{"formula": "CdHg2Se2I2", "sg": "P-4m2, tetragonal", "xc": "r2SCAN+rVV10", "density [g/cm³]": 6.51, "energy above competing phases [meV/atom]": 43, "cohesive energy [eV/atom]": 2.00}